Computed values

BLYP gives TlPdF₃ (space group Pm3̄m) a Hill-averaged Poisson ratio of 0.369, a longitudinal sound speed in the polycrystalline material of 3.516 km s⁻¹, a transverse elastic wave velocity in the polycrystal of 1.602 km s⁻¹ and a Debye characteristic temperature from elastic data of 208.8 K.